{"formula": "monoclinic In2Ga3AlAs6", "sg": "Cm", "case": "uniaxial [100] strain of -1%", "xc": "PET-OMat-S (machine-learned potential)", "average volume per atom [Å^3/atom]": 25}